First-principles data

CuGeAsSe [Pca2<sub>1</sub>, orthorhombic] by DD-RSH-CAM with spin-orbit coupling → computed bandgap 0.8 eV
Cd3In2S6 [P3m1] by an optimally tuned hybrid with spin-orbit coupling → computed bandgap 1.8 eV
NdMnSi2 [Cmcm] by r2SCAN+rVV10 (remark: 4f levels left out) → computed bandgap 0.0 eV
Ba2MgTe3 [Pnma] by DD-RSH-CAM with spin-orbit coupling → computed bandgap 2.4 eV
RhFeZnO<sub>4</sub> [Imma, orthorhombic] by hybrid DFT (HSE06) → computed bandgap 2.3 eV
VNaO<sub>2</sub>F<sub>2</sub> [P2<sub>1</sub>, monoclinic] by DFT (r2SCAN) → computed bandgap 2.6 eV
Sn<sub>3</sub>SrSe<sub>4</sub> [R-3m, rhombohedral] by hybrid DFT (HSE06) → computed bandgap 0.5 eV
Nb<sub>4</sub>Bi<sub>5</sub>KO<sub>18</sub> [Cm, monoclinic] by hybrid DFT (HSE06) → computed bandgap 3.9 eV